chlorine substituting for oxygen in amorphous indium gallium oxide with In:Ga = 2:1; HSE06 (remark: a learned potential made the glass; not checked against measurements; only 4 of 8 sites gave a value; the sites that gave a value needn't be typical; some of the neutral vacancies are shallow in r2SCAN, and may ionise in a larger cell); standard deviation over sites of the Fermi level, counted upwards from the conduction band minimum, at which the ion takes two electrons and parts into a neutral O vacancy and a distant ion (charge +1): 0.33 eV